| compound | space group | system | method | remark | result | measured |
|---|---|---|---|---|---|---|
| Cd4 Hg1 S5 | Cm, monoclinic | neutral interstitial Hg (Hgᵢ), 30-atom simulation cell | HSE06@PBE | - | theoretical width of the largest electronic gap close to E_F 0.877 eV; theoretical energy gap between occupied and unoccupied states 0.877 eV | - |
| HfZrCrN3 | P3m1 | neutral N interstitial, 36-atom cell | HSE06 | - | net μ_spin per cell 1.085 μ_B; largest local magnetic moment (spin contribution) 2.376 μ_B | - |
| Al2 Ga1 In2 P5 | Cm, monoclinic | Pb on the In site (Pb_In) (site 2 of 2), site fraction 1/6 | PBE | - | unit cell dimension a 13.36 angstrom; cell parameter along the b axis 4.022 angstrom; length of lattice vector c 9.930 angstrom; mean distance between the dopant and its 4 nearest neighbours 2.712 angstrom; atomic volume change ΔΩ/Ω_0 1.498 % | - |
| Cd1 Cs1 La1 N2 | Cmc2₁, orthorhombic | - | PBEsol | - | B_0 56 GPa | - |
| Ga1 La1 O3 | Imma, orthorhombic | neutral vacancy on the La sublattice (V_La), 30-atom simulation cell | PBEsol | - | mean radial shift ⟨Δr⟩ of the defect's first neighbours (negative if inward) 0.243 angstrom; maximum host-atom displacement 0.261 angstrom | - |
| tetragonal WSi₂ | I4/mmm, tetragonal | - | PBE | doubtful: it includes the strain energy of another functional's geometry | enthalpy of formation -0.33 eV atom⁻¹ | formation enthalpy = -22 kcal/mol (C11 tetragonal) |
| As2 Ga1 In1 | P3m1, trigonal | - | PBE | - | unit cell dimension a 4.211 angstrom; length of lattice vector c 6.953 angstrom; density ρ 5.200 g/cm^3; mean nearest-neighbor separation 2.543 angstrom; shortest interatomic distance 2.496 angstrom | - |
| Al2 Cu1 Rh1 | P4/mmm, tetragonal | (110)-oriented surface, 8.4 Å thick layer | LDA | - | workfunction 4.77 eV | - |